Calculated properties

We ran HSE06-D3//r²SCAN+rVV10 on BF3 adsorbed on Si(110), with one H on each top Si atom (coverage 0.80 per nm², intact) (remark: not checked against measurements) and found that its E_ad (negative values indicate attraction to the surface) is -0.17 eV.

When a freestanding Hf₀.₅Zr₀.₅O₂ membrane with (100) faces and 6 cation layers, derived from the monoclinic P21/c polymorph (Hf/Zr alternating plane by plane, after adsorption of 2 NH₃ per side per 27 Å² cell) is calculated with HSE06 on r²SCAN+rVV10 geometries (remark: not checked against measurements; the lowest empty level may be a vacuum state; sensitive to the arrangement of H; the k-mesh can miss a band edge), the average electron affinity (EA) of the top and bottom surfaces is 0.57 eV and the calculated bandgap energy (counting any surface states) is 4.6 eV.